Simulation summary

LDA run on ordered Cd0.25Zn0.75Se0.75Te0.25 in Pmm2 finished: bulk modulus K = 63 GPa
PBEsol run on Ca1 Cs2 Se4 Th1 in P2/m finished: bulk modulus K = 34 GPa
PBEsol run on La2Zn2GeSn in P-6m2 finished: bulk modulus K = 73 GPa
r2SCAN run on Al2 Pt9 Sn1 in P-3m1 finished: bulk modulus K = 240 GPa
PBEsol run on BeZn2S3 in R3m finished: bulk modulus K = 83 GPa
PET-MAD-S 1.6 (machine-learned potential) run on Al1 Cu3 O6 Sc2 in C2/m finished: bulk modulus K = 154 GPa
PET-OMAD-S (machine-learned potential) run on CaMgSi in P4/nmm finished: bulk modulus K = 49 GPa
SevenNet-0 (machine-learned potential) run on Ag1 Cd1 Cs1 Se2 in Cmme finished: bulk modulus K = 12 GPa
PET-OMAD-S (machine-learned potential) run on TlGa4AlSb6 in P3m1 finished: bulk modulus K = 46 GPa
MACE-MPA-0 (machine-learned potential) run on La2AgCu in Amm2 finished: bulk modulus K = 43 GPa
PET-OMat-S+D3(BJ) (machine-learned potential) run on Ag1 Li1 O4 Sr2 in P4/mmm finished: bulk modulus K = 92 GPa
MACE-MPA-0 (machine-learned potential) run on Cs1 H2 O3 P1 S1 in Cm finished: bulk modulus K = 17 GPa
PET-OMAD-S (machine-learned potential) run on Al4 B1 N1 P4 in R3m finished: bulk modulus K = 103 GPa
vdW-DF-C09 run on ordered Mg0.5Zn0.25Cd0.25Se in I-4 finished: bulk modulus K = 49 GPa
PBEsol run on ordered Mg0.25Cd0.75S0.5Te0.5 in Fmm2 finished: bulk modulus K = 48 GPa
PET-MAD-S 1.6 (machine-learned potential) run on Cl6 Cs1 In1 K1 Lu1 in R3 finished: bulk modulus K = 16 GPa
MACE-MPA-0 (machine-learned potential) run on Ca1 Rb2 Te4 Th1 in P2/m finished: bulk modulus K = 24 GPa
MACE-MPA-0+D3(BJ) (machine-learned potential) run on Pt1 Se6 Sn1 Ti1 in Cm finished: bulk modulus K = 38 GPa
MACE-MPA-0 (machine-learned potential) run on S2 Sc3 Se1 in Immm finished: bulk modulus K = 88 GPa
PBEsol run on Sn2PbSi5 in Cm finished: bulk modulus K = 63 GPa
PBEsol run on Mg3 Sr1 in Fm-3m finished: bulk modulus K = 28 GPa
rVV10 run on ordered TlAlSe0.5Te1.5 in P3m1 finished: bulk modulus K = 24 GPa
PET-OMAD-S (machine-learned potential) run on C1 Si5 in P3m1 finished: bulk modulus K = 104 GPa
PET-OMAD-S (machine-learned potential) run on ordered In0.75Al0.25Sb in I-42m finished: bulk modulus K = 43 GPa
r2SCAN run on Fe1 Ru3 Sc4 in Im-3m finished: bulk modulus K = 147 GPa
MACE-MPA-0 (machine-learned potential) run on ordered Ga0.25Sc0.25Al0.5N in Cm finished: bulk modulus K = 218 GPa
PET-OMat-S (machine-learned potential) run on Al1 Au1 La1 Zn2 in Imm2 finished: bulk modulus K = 76 GPa
r2SCAN run on Ge3 In1 Zn1 in Cm finished: bulk modulus K = 61 GPa
PBEsol run on In3 P2 Sb1 in P3m1 finished: bulk modulus K = 56 GPa
r2SCAN+rVV10 run on ordered HfS0.4Se1.2Te0.4 in P3m1 finished: bulk modulus K = 33 GPa
PBEsol run on Al3 Ge2 Pt1 Zr3 in P-62m finished: bulk modulus K = 135 GPa
PET-OMAD-S (machine-learned potential) run on Cd1 Mg1 Se2 Te4 Zn4 in C222 finished: bulk modulus K = 48 GPa